Calculated properties

[PBE0-D3(BJ)] the gas-phase reaction Al(CH3CH2CH2CH2)(CH3)2 → AlH(CH3)2 + CH3CH2CHCH2 (remark: the same calculation in ωB97M-V missed its lab check on main-group barriers; the saddle lies below the separated products): activation enthalpy at 298 K (one step) = 113.1 kJ/mol, activation entropy at 298 K and 1 bar (one step) = -8 J/(mol K)